First-principles data

Compound  Symmetry  Method  Remark  Total magnetic moment per atom [μB per atom]
TiV2O5  P-1, #2  r2SCAN+U  -  0.00
SrCoSc2S6  P63/mcm, #193  r2SCAN  the magnetic order is undecided  0.00
AgNbN2  R-3m, #166  r2SCAN  -  0.00
Cu2RuO4  Imma  r2SCAN  -  0.29
Ba2ZnMoO6  Pmc21, #26  r2SCAN  -  0.00
BiSc2Se5  C2/m, #12  r2SCAN+rVV10  -  0.00
Mn2O2(BO3)  Cmcm  HSE06  the magnetic order is undecided  0.88
Sc3ZrCo3Pd4Sn4  R3m, #160  r2SCAN  the magnetic order is undecided  0.00
Nb2PdSn2  Pbcm, #57  PBEsol  -  0.00
SrCuRuO5  C2/c, #15  r2SCAN  -  0.00
ZnTe  R-3, #148  r2SCAN+rVV10  -  0.00
Ni2CoSe6  Pbca, #61  r2SCAN  -  0.00
Cu3ScO3  I4132  r2SCAN  -  0.00
Rb2K2ZrPo4  C2/c, #15  r2SCAN  -  0.00
Ti2AuZnSb3  Cm, #8  r2SCAN+rVV10  -  0.00
Zn3Ge3N4  Pc, #7  r2SCAN  -  0.00
MnCoAsF  P21/c, #14  r2SCAN+rVV10  the magnetic order is undecided  0.00
ordered As2Se1.5S1.5  P31m, #157  optB86b-vdW  -  0.00
BaPd6TiS8  Pm-3, #200  r2SCAN  the magnetic order is undecided  0.00
Ti3VN5  Cm, #8  r2SCAN  -  0.00
Cu2Hg2SnO5  R-3m  r2SCAN+rVV10  -  0.00
ScTi3Sb4  R3, #146  r2SCAN+rVV10  the magnetic order is undecided  0.00
Sr4Y4Mn2Fe2GaZr3O24  Cc, #9  r2SCAN  -  0.00
LiAlH4  P21212  r2SCAN  -  0.00